First-principles data

We ran PBEsol on r2SCAN geometries on substitutional bismuth on an niobium site in a-Ni₆₀Nb₄₀ (mean over sites) (remark: not checked against measurements; a learned potential made the glass; only 2 sites gave a value; sites were chosen for an easy hop of the host's atom) and found that its migration barrier into a neighboring Nb vacancy is 0.35 eV.